compound  case  functional  remark  energy change from the stoichiometric interface (relative to N2 and O2 at 0 K, uncorrected) [eV per N replaced]
a shorted capacitor of wurtzite Al0.67Sc0.33N (0001) between Ti-ended TiN(111) electrodes  8 cation planes thick, ordered alloy with zigzag chains of the rarer cation, rock-salt TiN strained to fit the film, abrupt single-domain model, with 1 N removed and 1 O added for each outermost cation at its top interface, polarized away from the top interface  r2SCAN+rVV10  not checked against measurements; the electrode is strained by up to 5.6%; includes any change in the interface's reconstruction  -1.89